Calculated properties

H/Si(100)-(2×1) at 1 ML coverage (one H on each dimerized Si), band of the C-H stretch of CH2 bonded to C and N (the 2nd highest in wavenumber of 4 such; 3 modes per cell) at the reacting site after the step Si-H* + Hf(NEt2)4 → Si-Hf(NEt2)3* + HNEt2, 1.2 nm² cell | PBEsol (remark: the product may have lower forms) | mean length of the stretching bonds: 1.114 Å
alpha-cristobalite SiO2 (101) surface carrying 4.9 × 10¹⁴ single silanols/cm², band of the bend of OH bonded to Hf and Si (one mode per cell) at the reacting site after the step Ge-O-H* + Hf(NMe2)4 → Ge-O-Hf(NMe2)3* + HNMe2 (earlier: GeCl4 binds at O-H and loses Cl as HCl, then H2O replaces the grafted group's Cl with OH, releasing HCl (three times)), 1.6 nm² cell | rev-vdW-DF2 (remark: not checked against measurements; the product may have lower forms) | infrared intensity (per cell, field normal to the surface): 52 km/mol
monoclinic hafnium(IV) oxide (space group P2_1/c, No. 14), Cu_i–Lu_Hf, charge -2, atom: Cu with 4 O at 1.96 to 2.38 Å, 4 Hf at 2.55 to 2.79 Å and 1 Lu at 2.60 Å, part of the defect | PBEsol ΔSCF on r²SCAN geometries (remark: such values missed their lab check, which had only other elements) | core-level Cu 2p binding-energy shift (relative to Cu on Hf's site at charge -3): 2.02 eV
inward diffusion of S at the stepped Rh(211) surface, 1.4 S atoms/nm², from its most stable site on the surface to that up to 2.15 Å deep | rev-vdW-DF2 (remark: not checked against measurements; the saddle leads to a state with a displaced host atom) | overall barrier (without zero-point energy): 2.92 eV
otherwise uncovered (10-10) surface of AlN, reaction NH2* + H* → NH* + H2(g) (elimination from an adsorbed fragment; the group's H leaves with the other site's H) at two bonded surface atoms (Al-NH2 and N-H), 1.23 nm² cell | transition-state theory on rev-vdW-DF2//r²SCAN+rVV10 (remark: not checked against measurements; a structure isn't fully relaxed; the surface rearranged as it relaxed) | log10 of the rate constant of crossing the barrier in s⁻¹ (from the start of the path, 1100 °C): -4.3 | log10 of the rate constant of crossing the barrier in s⁻¹ (from the start of the path, 1350 °C): -1.4 | log10 of the rate constant of crossing the barrier in s⁻¹ (from the start of the path, 1600 °C): 0.7
hydroxylated hexagonal La2O3(0001), with 10.0 OH per nm², reaction OH* + MeOH → OMe* + H2O (surface group's replacement), 1.20 nm² cell | rev-vdW-DF2//r²SCAN+rVV10 (remark: not checked against measurements) | adsorption energy before reaction (negative if bound): -0.95 eV | reaction energy (from the separated reactants to the separated products): -0.08 eV | reaction energy (from the separated reactants to the adsorbed products, before desorption): -0.43 eV | desorption energy of the gaseous product: 0.34 eV